Br$_{2}$HgIK (P2$_{1}$/m) was studied in r2SCAN+rVV10, where its theoretical min. direct gap equals 2.36 eV and its theoretical E$_{g}$ (with SOC) equals 2.26 eV. Within DFT (r2SCAN), ZrAu2Zn6 (C2/m) is found to have an unscreened intraband plasma energy of 4.50 eV, a smallest principal value of unscreened ħω_p of 3.57 eV, a lowest volume plasmon energy E$_{p}$ of 12.71 eV, a localised surface plasmon Q factor (−ε$_{1}$/ε$_{2}$) for 633 nm light of 0.12, a fraction of incident sunlight absorbed by an opaque specimen of 37 % and a visible transmittance T$_{vis}$ at a film thickness of 10 nm of 16 %.